Simulation summary

[PET-OMat-S (machine-learned potential)] orthorhombic Ta3Ti3Si4 (Amm2, orthorhombic): lowest zone-center optical phonon frequency (negative if imaginary) = 98.92 cm-1
[GGA-PBEsol] tetragonal CdPb4S4Te (I4/m, tetragonal) (remark: doubtful): hole effective mass (harmonic mean over directions) = 0.386 m_e
[HSE] tetragonal MgAu4Ca5 (P4/mmm, tetragonal), uniaxial strain ε = +2.4% along [001]: calculated band-gap energy = 0.00 eV
[HSE] Ti3NbRu3Co (P4mm): calculated band-gap energy = 0.00 eV